| Formula | Method | Work of separation [J/m²] | Shortest distance across [Å] | Interface dipole [eV] |
|---|---|---|---|---|
| Cmc21 Sr2Nb2O7(010) on P4mm BaTiO3(110) | r²SCAN+rVV10 | 1.07 | 2.40 | -0.228 |